Computed values

Calculations on MnNiGa2 (P4/mmm) with r2SCAN meta-GGA yield a universal anisotropy index of 3.1. Calculations on orthorhombic MgAg3Au2 (Cmmm) with r2SCAN meta-GGA yield a field gradient Vzz (Au) of -4.43 ×10²¹ V/m² and a field gradient's asymmetry (Au) of 0.49. With r²SCAN + spin-orbit coupling, we obtain for tetragonal Mg2Co5NiB2 (P4/mbm) a magnetic anisotropy constant of 2.16 MJ/m³. With r²SCAN+rVV10, we obtain for Au-197 Mossbauer data on rhombohedral Pd4AuTe8 (R-3m) a quadrupole splitting (Au) of 0.22 mm/s, a field gradient Vzz (Au) of 2.05 ×10²¹ V/m² and a field gradient's asymmetry (Au) of 0.00. With HSE06 + spin-orbit coupling, we obtain for electron transport in tetragonal cadmium diphosphide a Seebeck coefficient at 300 K (doping 1e+18 per cm³) of -520 μV/K, a Seebeck coefficient at 300 K (doping 1e+19 per cm³) of -323 μV/K, a Seebeck coefficient at 300 K (doping 1e+20 per cm³) of -141 μV/K and a Seebeck coefficient at 300 K (doping 1e+21 per cm³) of -36 μV/K. Calculations on orthorhombic Sc8MnGa2 (Immm) with r2SCAN meta-GGA yield a mean spins by Hirshfeld partitioning (Mn) of 3.78 μB. Calculations on rhombohedral NpNCl (R-3m) with HSE06 hybrid DFT yield a calculated band gap of 1.25 eV. Calculations on electron transport in monoclinic AgAuTeSe3 (P2_1/m) with r²SCAN + spin-orbit coupling (remark: The undoped crystal's own electrons and holes change the coefficient by 10 μV/K or more up to 10¹⁹ per cm³ at 300 K, up to 10²⁰ at 600 K and up to 10²⁰ at 900 K, and the second set's often at heavier doping and lower temperature too. Those values, of which some even have their sign reversed, hang on the overlap, and on giving electrons and holes the same relaxation time. r2SCAN can close a real gap. HSE06 gives these bands a gap of 0.28 eV) yield a Seebeck coefficient at 600 K (doping 1e+18 per cm³) of 7 μV/K and a Seebeck coefficient at 600 K (doping 1e+19 per cm³) of -16 μV/K. With r2SCAN meta-GGA, we obtain for tetragonal Hf4MnPd (P4/mmm) a Curie temperature of 447 K, a mean field temperature of 568 K, a Curie Weiss temperature of 568 K and a magnon bandwidth of 120 meV. Calculations on tetragonal strontium magnesium tungstate (I4/m) (at a temperature of 300 K) with r2SCAN meta-GGA yield a frequency below which heat is carried in 100 nm grains (50%) of 150 cm-1 and a frequency below which heat is carried in 100 nm grains (90%) of 425 cm-1. With r²SCAN + spin-orbit coupling, we obtain for tetragonal FeNi12Ga3 (P4/mmm) an orbital moments (spins along c, Fe) of 0.050 μB and an orbital moments (spins along a, Fe) of 0.048 μB. With r²SCAN+rVV10, we obtain for monoclinic ZnAl2Te2Se2 (C2) a rms displacement along one axis at 0 K (Zn) of 0.050 Å, a rms displacement along one axis at 0 K (Al) of 0.053 Å, a rms displacement along one axis at 0 K (Te) of 0.040 Å and a rms displacement along one axis at 0 K (Se) of 0.045 Å. Calculations on tetragonal CrAuAl2 (P4/mmm) with r2SCAN meta-GGA yield a quadrupole coupling size (Au) of 215 MHz and a highest NQR line (Au) of 108 MHz. With r²SCAN + spin-orbit coupling, we obtain for Zr6FeAg2 (P-62m) an orbital moments (spins along c, Fe) of 0.018 μB. With HSE06 + spin-orbit coupling, we obtain for hole carriers in rhombohedral barium hexafluoronickelate(IV) (R-3m) a Seebeck coefficient at 600 K (doping 1e+18 per cm³) of 769 μV/K, a Seebeck coefficient at 600 K (doping 1e+19 per cm³) of 571 μV/K, a Seebeck coefficient at 600 K (doping 1e+20 per cm³) of 374 μV/K and a Seebeck coefficient at 600 K (doping 1e+21 per cm³) of 188 μV/K. With r2SCAN meta-GGA, we obtain for monoclinic Zr3Se4 (C2/m) a net moment of 0.00 μB per atom.